Calculated properties

- Ca3CoTc4O12 (Pm): r2SCAN+U volume 11.3 Å³/atom